[r²SCAN] Ta2S5 [No. 65], under 4.5 GPa pressure: electronic density of states near the Fermi level (within about 0.2 eV) = 0.464 states/eV per atom
[r²SCAN] Bi4AsO4I [No. 12]: enthalpy of formation = -0.91 eV per atom